According to DFT-r2SCAN, LaMnCoGe₂ [I4̄m2] has a shear modulus of 67.1 GPa, a modulus of elasticity of 162 GPa, a negative ratio of transverse to axial strain of 0.20, a theoretical density of 7.17 g cm⁻³, a modulus of hydrostatic compression of 91.0 GPa and a universal elastic anisotropy index of 0.25. At the DFT-r2SCAN level, Gd₂Hf₂O₇ [C2/m] shows a shear modulus of 30.6 GPa, a modulus of elasticity of 84.1 GPa, a negative ratio of transverse to axial strain of 0.37, a theoretical density of 7.12 g cm⁻³, a modulus of hydrostatic compression of 98.4 GPa and a universal elastic anisotropy index of 4.2. According to DFT-r2SCAN, KScH₂As₂O₈ [C2/c] has a shear modulus of 26.0 GPa, a modulus of elasticity of 66.1 GPa, a negative ratio of transverse to axial strain of 0.27, a theoretical density of 3.13 g cm⁻³, a modulus of hydrostatic compression of 40.7 GPa and a universal elastic anisotropy index of 1.6. At the r2SCAN+rVV10 level, ZrTe₃ [P2₁/m] shows a shear modulus of 18.6 GPa, a modulus of elasticity of 47.0 GPa, a negative ratio of transverse to axial strain of 0.26, a theoretical density of 6.67 g cm⁻³, a modulus of hydrostatic compression of 31.2 GPa and a universal elastic anisotropy index of 2.2. Experimentally, ZrTe3 (P21/m) has a density of 6970 kg/m³. At the DFT-r2SCAN level, LuAgSi [P6̄2m] shows a shear modulus of 65.4 GPa, a modulus of elasticity of 162 GPa, a negative ratio of transverse to axial strain of 0.24, a theoretical density of 9.12 g cm⁻³, a modulus of hydrostatic compression of 102 GPa and a universal elastic anisotropy index of 0.10. At the DFT-r2SCAN level, Nb₆IrAl [Pm3̄] shows a shear modulus of 94.8 GPa, a modulus of elasticity of 246 GPa, a negative ratio of transverse to axial strain of 0.30, a theoretical density of 9.39 g cm⁻³, a modulus of hydrostatic compression of 200 GPa and a universal elastic anisotropy index of 0.33. According to r2SCAN+U, Ca₈Fe₅W₃O₂₄ [P1̄] has a shear modulus of 84.3 GPa, a modulus of elasticity of 216 GPa, a negative ratio of transverse to axial strain of 0.28, a theoretical density of 5.53 g cm⁻³, a modulus of hydrostatic compression of 164 GPa and a universal elastic anisotropy index of 0.08. According to DFT-r2SCAN, Ni₇B₃ [P6₃mc] has a shear modulus of 74.0 GPa, a modulus of elasticity of 202 GPa, a negative ratio of transverse to axial strain of 0.36, a theoretical density of 8.23 g cm⁻³, a modulus of hydrostatic compression of 243 GPa and a universal elastic anisotropy index of 0.22.